DFT results

According to EAM (force field), Ni7Pd5 [Cmmm] has a Hill shear modulus of 47.84 GPa, a Young's modulus E in the Hill approximation of 130.1 GPa, a VRH Poisson's ratio of 0.360, a polycrystalline longitudinal sound velocity of 4.629 km s⁻¹, a transverse acoustic velocity vT in polycrystalline form of 2.166 km s⁻¹ and a ΘD (elastic) of 310.4 K.

At the PET-OMat-S (machine-learned potential) level, CoLu [Pm-3m] shows a Hill shear modulus of 50.28 GPa, a Young's modulus E in the Hill approximation of 129.0 GPa, an energy difference ΔE with respect to the Cmcm phase of 8.52 meV atom⁻¹, a VRH Poisson's ratio of 0.283, a polycrystalline longitudinal sound velocity of 3.844 km s⁻¹ and a transverse acoustic velocity vT in polycrystalline form of 2.114 km s⁻¹.

At the PET-OMat-S (machine-learned potential) level, A15 SnZr3 shows a Hill shear modulus of 35.68 GPa, a Young's modulus E in the Hill approximation of 95.13 GPa, an elastic stiffness coefficient c11 of 160.4 GPa, an elastic stiffness coefficient c12 of 62.33 GPa, an elastic stiffness coefficient c44 of 28.78 GPa and a VRH Poisson's ratio of 0.333.

At the PET-MAD-S 1.6 (machine-learned potential) level, AlRb2F6 [P-3m1] (at p = 15 GPa) shows a Hill shear modulus of 34.19 GPa, a Young's modulus E in the Hill approximation of 92.50 GPa, an elastic stiffness coefficient c11 of 147.7 GPa, an elastic stiffness coefficient c12 of 81.82 GPa, an elastic stiffness coefficient c13 of 84.59 GPa and an elastic stiffness coefficient c33 of 145.0 GPa.

According to PET-OMat-S (machine-learned potential), Pd3CoSr2Ge4 [P-4m2] has a Hill shear modulus of 28.18 GPa, a Young's modulus E in the Hill approximation of 75.98 GPa, an elastic stiffness coefficient c11 of 121.3 GPa, an elastic stiffness coefficient c12 of 48.87 GPa, an elastic stiffness coefficient c13 of 75.32 GPa and an elastic stiffness coefficient c33 of 110.1 GPa.

At the PET-MAD-S 1.6 (machine-learned potential) level, Rb2SiH6 [Fm-3m] shows a Hill shear modulus of 6.54 GPa, a Young's modulus E in the Hill approximation of 17.58 GPa, an elastic stiffness coefficient c11 of 27.96 GPa, an elastic stiffness coefficient c12 of 14.09 GPa, an elastic stiffness coefficient c44 of 6.30 GPa and a VRH Poisson's ratio of 0.343.

According to PET-OMat-S (machine-learned potential), HfZr2Pd4Ge2Si2 [Immm] has a Hill shear modulus of 71.20 GPa, a Young's modulus E in the Hill approximation of 185.2 GPa, a VRH Poisson's ratio of 0.300, a polycrystalline longitudinal sound velocity of 5.291 km s⁻¹, a transverse acoustic velocity vT in polycrystalline form of 2.826 km s⁻¹ and a ΘD (elastic) of 367.5 K.

At the SevenNet-l3i5 (machine-learned potential) level, Mg2SSe [P3m1] shows a Hill shear modulus of 17.69 GPa, a Young's modulus E in the Hill approximation of 47.44 GPa, an elastic stiffness coefficient c11 of 75.88 GPa, an elastic stiffness coefficient c12 of 40.96 GPa, an elastic stiffness coefficient c13 of 33.98 GPa and an elastic stiffness coefficient c33 of 78.01 GPa.

At the SevenNet-l3i5 (machine-learned potential) level, CrRh2Ni9 [P4/mmm] shows a Hill shear modulus of 76.55 GPa, a Young's modulus E in the Hill approximation of 204.1 GPa, an elastic stiffness coefficient c11 of 271.7 GPa, an elastic stiffness coefficient c12 of 168.0 GPa, an elastic stiffness coefficient c13 of 175.1 GPa and an elastic stiffness coefficient c33 of 257.9 GPa.

At the PET-OMAD-S (machine-learned potential) level, SnMg4Sr4Sb3 [Pm] shows a Hill shear modulus of 19.04 GPa, a Young's modulus E in the Hill approximation of 48.31 GPa, a VRH Poisson's ratio of 0.269, a polycrystalline longitudinal sound velocity of 3.668 km s⁻¹, a transverse acoustic velocity vT in polycrystalline form of 2.062 km s⁻¹ and a ΘD (elastic) of 222.9 K.

At the r2SCAN meta-GGA level, cubic nickel diphosphide (remark: doubtful: the k-mesh, or the interpolation on it, may be too coarse) shows a Hill shear modulus of 122.2 GPa, a Young's modulus E in the Hill approximation of 291.0 GPa, an elastic stiffness coefficient c11 of 389.1 GPa, an elastic stiffness coefficient c12 of 40.49 GPa and an elastic stiffness coefficient c44 of 96.08 GPa.

At the PET-MAD-S 1.6 (machine-learned potential) level, In4Ta2Sc [I4/mmm] shows a Hill shear modulus of 56.55 GPa, a Young's modulus E in the Hill approximation of 144.2 GPa, an elastic stiffness coefficient c11 of 155.1 GPa, an elastic stiffness coefficient c12 of 91.95 GPa, an elastic stiffness coefficient c13 of 58.06 GPa and an elastic stiffness coefficient c33 of 239.1 GPa.

At the SevenNet-l3i5 (machine-learned potential) level, SnCd4Te5 [R-3m] shows a Hill shear modulus of 18.20 GPa, a Young's modulus E in the Hill approximation of 48.18 GPa, an elastic stiffness coefficient c11 of 68.96 GPa, an elastic stiffness coefficient c12 of 33.20 GPa, an elastic stiffness coefficient c13 of 34.55 GPa and an elastic stiffness coefficient c33 of 67.36 GPa.

At the PET-OMat-S (machine-learned potential) level, Heusler InFeCo2 shows a Hill shear modulus of 57.40 GPa, a Young's modulus E in the Hill approximation of 153.5 GPa, an elastic stiffness coefficient c11 of 196.9 GPa, an elastic stiffness coefficient c12 of 137.3 GPa, an elastic stiffness coefficient c44 of 88.84 GPa and a VRH Poisson's ratio of 0.337.

At the PET-OMat-S (machine-learned potential) level, Ru3MnTa2 [P4/mmm] shows a Hill shear modulus of 88.24 GPa, a Young's modulus E in the Hill approximation of 232.9 GPa, an elastic stiffness coefficient c11 of 339.1 GPa, an elastic stiffness coefficient c12 of 206.9 GPa, an elastic stiffness coefficient c13 of 144.0 GPa and an elastic stiffness coefficient c33 of 291.1 GPa.

At the PET-OMat-S (machine-learned potential) level, Au3Ni4Cr [I4/mmm] shows a Hill shear modulus of 57.36 GPa, a Young's modulus E in the Hill approximation of 149.0 GPa, an elastic stiffness coefficient c11 of 187.8 GPa, an elastic stiffness coefficient c12 of 95.93 GPa, an elastic stiffness coefficient c13 of 101.0 GPa and an elastic stiffness coefficient c33 of 147.2 GPa.

At the PET-OMat-S (machine-learned potential) level, Nb3BaO8 [C2/m] shows a Hill shear modulus of 22.45 GPa, a Young's modulus E in the Hill approximation of 57.90 GPa, a VRH Poisson's ratio of 0.290, a polycrystalline longitudinal sound velocity of 4.319 km s⁻¹, a transverse acoustic velocity vT in polycrystalline form of 2.350 km s⁻¹ and a ΘD (elastic) of 295.0 K.

According to r2SCAN meta-GGA, AcCsSe2 [P63/mmc] (same cell size and shape as CsAcTe2) has a Hill shear modulus of 9.61 GPa, a Young's modulus E in the Hill approximation of 22.69 GPa, an elastic stiffness coefficient c11 of 36.28 GPa, an elastic stiffness coefficient c12 of 6.33 GPa and an elastic stiffness coefficient c13 of -0.01 GPa.

According to SevenNet-l3i5 (machine-learned potential), Mn3Fe2Ni [I4/mmm] has a Hill shear modulus of 58.95 GPa, a Young's modulus E in the Hill approximation of 149.2 GPa, an elastic stiffness coefficient c11 of 261.3 GPa, an elastic stiffness coefficient c12 of 16.51 GPa, an elastic stiffness coefficient c13 of 84.06 GPa and an elastic stiffness coefficient c33 of 107.7 GPa.

At the PET-OMat-S (machine-learned potential) level, Ir2Pd3PtFe2 [Pmmm] shows a Hill shear modulus of 90.22 GPa, a Young's modulus E in the Hill approximation of 231.7 GPa, a VRH Poisson's ratio of 0.284, a polycrystalline longitudinal sound velocity of 4.538 km s⁻¹, a transverse acoustic velocity vT in polycrystalline form of 2.492 km s⁻¹ and a ΘD (elastic) of 339.7 K.

According to PET-OMat-S (machine-learned potential), Mo2Ti2N3 [I4/mmm] has a Hill shear modulus of 158.1 GPa, a Young's modulus E in the Hill approximation of 397.1 GPa, an elastic stiffness coefficient c11 of 554.4 GPa, an elastic stiffness coefficient c12 of 105.0 GPa, an elastic stiffness coefficient c13 of 137.3 GPa and an elastic stiffness coefficient c33 of 571.1 GPa.

At the MACE-MPA-0+D3(BJ) (machine-learned potential) level, Bi2SnCaO8 [Immm] shows a Hill shear modulus of 43.76 GPa, a Young's modulus E in the Hill approximation of 116.1 GPa, a highest phonon frequency at q = 0 for the cell used in the calculation of 646.7 cm^-1, an energy relative to the Cmmm ordering of 32.53 meV atom⁻¹, a VRH Poisson's ratio of 0.327 and a polycrystalline longitudinal sound velocity of 4.989 km s⁻¹.

According to PET-OMat-S (machine-learned potential), Co2Rh3Mo [P-6m2] has a Hill shear modulus of 102.7 GPa, a Young's modulus E in the Hill approximation of 261.7 GPa, an elastic stiffness coefficient c11 of 332.1 GPa, an elastic stiffness coefficient c12 of 132.6 GPa, an elastic stiffness coefficient c13 of 112.4 GPa and an elastic stiffness coefficient c33 of 358.3 GPa.

At the PET-OMat-S (machine-learned potential) level, HgCdMg2Te4 [I-4] shows a Hill shear modulus of 11.81 GPa, a Young's modulus E in the Hill approximation of 31.90 GPa, an elastic stiffness coefficient c11 of 44.02 GPa, an elastic stiffness coefficient c12 of 30.90 GPa, an elastic stiffness coefficient c13 of 31.05 GPa and an elastic stiffness coefficient c33 of 46.19 GPa.

At the MACE-MPA-0 (machine-learned potential) level, Cd2HgS2Se [P3m1] shows a Hill shear modulus of 12.85 GPa, a Young's modulus E in the Hill approximation of 35.25 GPa, an elastic stiffness coefficient c11 of 68.08 GPa, an elastic stiffness coefficient c12 of 36.22 GPa, an elastic stiffness coefficient c13 of 32.33 GPa and an elastic stiffness coefficient c33 of 73.30 GPa.

At the DFT (PBEsol) level, AlLaS3 [R-3c] (remark: doubtful: the cell is unstable against strain in DFT) shows a Hill shear modulus of 18.82 GPa, a Young's modulus E in the Hill approximation of 52.71 GPa, an elastic stiffness coefficient c11 of 137.2 GPa, an elastic stiffness coefficient c12 of 83.96 GPa, an elastic stiffness coefficient c13 of 57.90 GPa and an elastic stiffness coefficient c33 of 125.0 GPa.

At the MACE-MPA-0 (machine-learned potential) level, Cu3Au-type Pt3Cr shows a Hill shear modulus of 105.1 GPa, a Young's modulus E in the Hill approximation of 276.3 GPa, an elastic stiffness coefficient c11 of 357.2 GPa, an elastic stiffness coefficient c12 of 194.4 GPa, an elastic stiffness coefficient c44 of 124.6 GPa and a VRH Poisson's ratio of 0.315.

At the PET-OMat-S (machine-learned potential) level, SnCu2Pd2 [C2/m] shows a Hill shear modulus of 30.43 GPa, a Young's modulus E in the Hill approximation of 84.92 GPa, a VRH Poisson's ratio of 0.395, a polycrystalline longitudinal sound velocity of 4.183 km s⁻¹, a transverse acoustic velocity vT in polycrystalline form of 1.740 km s⁻¹ and a ΘD (elastic) of 236.8 K.

At the r2SCAN meta-GGA level, NiCo2Ru2 [I4mm] (remark: doubtful) shows a Hill shear modulus of 112.1 GPa, a Young's modulus E in the Hill approximation of 287.1 GPa, an elastic stiffness coefficient c11 of 380.1 GPa, an elastic stiffness coefficient c12 of 124.5 GPa, an elastic stiffness coefficient c13 of 176.3 GPa and an elastic stiffness coefficient c33 of 258.0 GPa.

At the SevenNet-0 (machine-learned potential) level, Fe2Te3 [R-3] shows a Hill shear modulus of 28.25 GPa, a Young's modulus E in the Hill approximation of 75.60 GPa, an elastic stiffness coefficient c11 of 117.1 GPa, an elastic stiffness coefficient c12 of 52.01 GPa, an elastic stiffness coefficient c13 of 66.25 GPa and an elastic stiffness coefficient c33 of 97.61 GPa.

According to N12, BeNa2GeP2 [P3m1] has a Hill shear modulus of 26.33 GPa, a Young's modulus E in the Hill approximation of 66.60 GPa, an elastic stiffness coefficient c11 of 143.9 GPa, an elastic stiffness coefficient c12 of 31.82 GPa and an elastic stiffness coefficient c13 of 11.65 GPa.

According to PET-OMat-S (machine-learned potential), A-site-ordered perovskite Cu3V4YO12 has a Hill shear modulus of 89.29 GPa, a Young's modulus E in the Hill approximation of 233.8 GPa, an elastic stiffness coefficient c11 of 343.9 GPa, an elastic stiffness coefficient c12 of 134.5 GPa, an elastic stiffness coefficient c44 of 80.26 GPa and a VRH Poisson's ratio of 0.309.